DFT results

HSE06 gives a neutral Te interstitial in Cd2Zn2Se3Te in Pm (32-atom cell) a calculated maximum gap around the Fermi energy of 1.525 eV and a calculated highest occupied to lowest unoccupied eigenvalue gap of 1.525 eV. OFR2 predicts that HfIrCoGa in F-43m has a net spin moment of 0.25 Bohr magnetons per atom. PBEsol predicts that Ge substituting for In in La2InBi5 in Cmmm (1 in 4) has a density of states within about 0.4 eV of the Fermi energy of 0.571 states/eV per atom. r²SCAN gives the point defect v_S (q = 0) in ordered ScTe0.5S0.5 in R3m (relative to the pure elements, supercell of 28 atoms) an energy of formation of 5.01 eV. r²SCAN gives the point defect Cu_In (q = 0) in Pd4Cu3In2 in C2/m (36 atoms/cell) a density of states within about 0.4 eV of the Fermi energy of 0.370 states/eV per atom. r²SCAN predicts that the point defect v_La (q = 0) (site 2 of 2) in La3Pt2Si4 in C2/m (27 atoms/cell) has an average outward breathing displacement of the defect's nearest neighbours of 0.028 Å and a largest host-atom relaxation distance of 0.118 Å. PBEsol gives V substituting for Ga in zinc-blende GaAs in F-43m (1 in 16) a calculated maximum gap around the Fermi energy of 0.507 eV and a calculated highest occupied to lowest unoccupied eigenvalue gap of 0.507 eV. In experiments on undoped GaAs (F-43m), the band gap is 1.4 eV (300 K). optB88-vdW predicts that the point defect N_Se in ordered SnSe0.25Te0.75 in P2/c (1 in every 4 substituted) (remark: doubtful: it includes the strain energy of another functional's geometry) has a substitution energy E_sub of 2.52 eV. SevenNet-0 (machine-learned potential) gives FeNi6 in R-3 an enthalpy of formation of -0.03 eV/atom. PBEsol predicts that the (101) surface of Ba3Ti2O6 in I4/mmm (7.8 Å film) has a work function of 1.76 eV. PBEsol gives the point defect v_Sn (q = 0) (site 1 of 2) in SnSi6 in Cm (supercell of 42 atoms, under tin-rich conditions) (remark: doubtful) an energy of formation of 1.72 eV. PBEsol gives the point defect v_Co (q = 0) in CsCoC4O4 in I-4 (40 atoms/cell) a total spin magnetic moment of the cell of 1 μB and a largest atomic spin magnetic moment of 0.038 μB. r2SCAN+rVV10 predicts that the point defect Co_B (q = 0) in Sc2Co6B in Fm-3m (36 atoms/cell) has a density of states within about 0.4 eV of the Fermi energy of 0.618 states/eV per atom, a DOS spin polarization near EF of -74.96 %, a total spin magnetic moment of the cell of 22.79 μB and a largest atomic spin magnetic moment of 1.945 μB. r²SCAN predicts that the point defect B_i (q = 0) in LaRhGa5 in P4/mmm (relative to the pure elements, supercell of 28 atoms) has an energy of formation of 0.66 eV. r²SCAN gives the point defect Ta_Ni in B2 nickel monoaluminide (1 in every 16 substituted) a substitution energy E_sub of 2.89 eV. r2SCAN+rVV10 gives a two-dimensional (2D) nanosheet of Ni3GeTe2 in P63/mmc (2-layer) a cleavage energy of 0.48 J/m². HSE06 predicts that the point defect S_Cl in PbN3Cl in P21/m (1 in every 6 substituted) has a calculated maximum gap around the Fermi energy of 3.143 eV, a calculated highest occupied to lowest unoccupied eigenvalue gap of 0.059 eV and a largest atomic spin magnetic moment of 0.464 μB. vdW-DF3-opt2 gives the (100) surface plane of MoPd7 in I4/mmm (film thickness 9.7 Å) a density of states within about 0.2 eV of the Fermi energy of 1.062 states/eV per atom. LDA gives the (100) surface plane of AuAsO3 in C2/m (film thickness 4.8 Å) a valence band maximum below the vacuum level of 6.46 eV. HSE06 predicts that P substituting for C (site 7 of 8) in W3Si5C8 in Pm (1 in 16) (remark: doubtful: the cell isn't fully relaxed) has a substitution energy E_sub of -0.34 eV. r²SCAN gives the (010) surface plane of CaMg5Sn6 in C2/m (film thickness 21.5 Å) a γ_surf of 0.52 J/m². PBEsol gives the point defect H_i (q = 0) in ZrRh8Sb2 in Immm (33 atoms/cell) a density of states within about 0.4 eV of the Fermi energy of 0.764 states/eV per atom. HSE06 gives the point defect Cd_Ag in Ag2ZnIn in I4/mmm (1 in every 16 substituted) a substitution energy E_sub of 0.32 eV. PBEsol gives V3GaO8 in P1 a largest atomic spin magnetic moment of 0.718 μB.